DFT results

amorphous InGaZnO4, In atom (bonded to 6 O; 3.98 Å from the defect) at an O vacancy holding one H (charge -1; as H on metal; the missing O was bonded to 2 Ga and 1 Zn; nearest metals Ga at 1.9 Å, Zn at 2.1 Å, Ga at 2.7 Å, Ga at 3.1 Å and Zn at 3.4 Å) / DFT (r2SCAN) (remark: not checked against measurements; a learned potential made the glass; it may ionize in a larger cell; metals trap two of the electrons, and in HSE06 such forms are almost never as stable as charge +1; without the cell's charged background, about 0.2 eV higher per unit of positive charge; with the core hole its sign may differ) / initial-state In 1s binding energy relative to the average for indium in the defect-free film: 0.21 eV / initial-state contribution to the In 1s binding energy shift, referenced to the same atom with no defect present: -0.01 eV
amorphous In-Ga oxide (In:Ga = 1:1), In atom (bonded to 6 O; to 5 O without the defect; 3.82 Å from the defect) at interstitial H (charge -1; as H on metal; nearest metals In at 1.9 Å, In at 2.0 Å, Ga at 2.6 Å, In at 2.9 Å and Ga at 3.4 Å) / DFT (r2SCAN) (remark: not checked against measurements; a learned potential made the glass; usually not the lowest form at this charge; includes a lasting rearrangement of the glass; without the cell's charged background, about 0.2 eV higher per unit of positive charge; with the core hole its sign may differ) / initial-state In 1s binding energy relative to the average for indium in the defect-free film: -0.03 eV / initial-state contribution to the In 1s binding energy shift, referenced to the same atom with no defect present: 0.11 eV